C (Fd-3m), F on C's site, charge 0, spin 3/2, about C3v symmetry, nucleus: C with 4 C at 1.53 to 1.55 Å, 2.31 Å from the atom with the most spin, mean of 3 alike
functional: DD-PBE0 on HSE06 geometries
remark: a state with opposed spins is lower; not HSE06's ground state
¹³C Fermi contact term a: 16.8 MHz
dipolar part of the ¹³C hyperfine interaction, (A∥ − A_iso)/2: 1.87 MHz
site spin magnetisation (Voronoi-cell integration): 0.046 electrons

3C-SiC, B_C center, 3C polytype, charge 0, spin 1/2, about C1 symmetry, nucleus: C with 4 Si at 1.88 to 1.90 Å, 3.12 Å from the atom with the most spin
functional: HSE06
¹³C Fermi contact term a: 12.6 MHz
dipolar part of the ¹³C hyperfine interaction, (A∥ − A_iso)/2: 6.61 MHz
site spin magnetisation (Voronoi-cell integration): 0.060 electrons
s contribution to the site's PAW-sphere spin magnetisation: 0.003 electrons
p-projected spin magnetization within the atom's PAW sphere: 0.035 electrons